{"compound": "Ga5 Rh2", "space_group": "C2/c, #15", "method": "r²SCAN", "average atomic basin volume of rhodium from Bader analysis [Å³]": 18.7, "average atomic basin volume of gallium from Bader analysis [Å³]": 14.7}
{"compound": "ordered Mg₀.₅Cd₀.₅Te₀.₅Se₀.₅", "space_group": "Cc, #9", "method": "r²SCAN+rVV10", "average atomic basin volume of magnesium from Bader analysis [Å³]": 7.2, "average atomic basin volume of cadmium from Bader analysis [Å³]": 23.2, "average atomic basin volume of tellurium from Bader analysis [Å³]": 49.9, "average atomic basin volume of selenium from Bader analysis [Å³]": 41.2}
{"compound": "C3 S1 Se3 Y8", "space_group": "R-3m, #166", "method": "r²SCAN", "average atomic basin volume of yttrium from Bader analysis [Å³]": 16.5, "average atomic basin volume of carbon from Bader analysis [Å³]": 23.7, "average atomic basin volume of selenium from Bader analysis [Å³]": 31.0, "average atomic basin volume of sulfur from Bader analysis [Å³]": 25.6}
{"compound": "Co1 Pd1 Y2", "space_group": "P4/mmm, #123", "method": "r²SCAN", "average atomic basin volume of yttrium from Bader analysis [Å³]": 15.7, "average atomic basin volume of cobalt from Bader analysis [Å³]": 23.6, "average atomic basin volume of palladium from Bader analysis [Å³]": 26.9}
{"compound": "Sc5Pt2", "space_group": "Ibam", "method": "r²SCAN", "average atomic basin volume of scandium from Bader analysis [Å³]": 12.7, "average atomic basin volume of platinum from Bader analysis [Å³]": 40.0}
{"compound": "Au8 Ba1 Zn4", "space_group": "I4/mmm, #139", "method": "r²SCAN", "average atomic basin volume of barium from Bader analysis [Å³]": 22.1, "average atomic basin volume of gold from Bader analysis [Å³]": 20.8, "average atomic basin volume of zinc from Bader analysis [Å³]": 12.2}
{"compound": "Ru5 Ta1", "space_group": "Cmmm, #65", "method": "r²SCAN", "average atomic basin volume of tantalum from Bader analysis [Å³]": 12.4, "average atomic basin volume of ruthenium from Bader analysis [Å³]": 14.6}
{"compound": "WC-type tungsten mononitride", "method": "r²SCAN", "average atomic basin volume of tungsten from Bader analysis [Å³]": 11.3, "average atomic basin volume of nitrogen from Bader analysis [Å³]": 9.0}